mercury tin sulfide (HgSnS) (Cmme) | r²SCAN+rVV10, for the best-conducting or the mean polarisation (remark: above a zero of ε1 at 1.25 eV that is too damped to count) | energy ħω_pl of the lowest plasma resonance (highest-conductivity or mean polarisation) 14.16 eV
Rh2SnSb (Pmc21) | r²SCAN+rVV10, for the best-conducting or the mean polarisation (remark: above a zero of ε1 at 0.71 eV that is too damped to count) | energy ħω_pl of the lowest plasma resonance (highest-conductivity or mean polarisation) 17.89 eV
potassium tin antimonide (K₂SnSb) (Pbcm), wavelength: 633, thickness: 10 | r²SCAN, for the best-conducting or the mean polarisation | energy ħω_pl of the lowest plasma resonance (highest-conductivity or mean polarisation) 1.39 eV
scandium germanide (Sc₃Ge₄) (Cmcm), wavelength: 633, thickness: 10 | PBEsol, for the best-conducting or the mean polarisation (remark: above a zero of ε1 at 0.65 eV that is too damped to count) | energy ħω_pl of the lowest plasma resonance (highest-conductivity or mean polarisation) 15.97 eV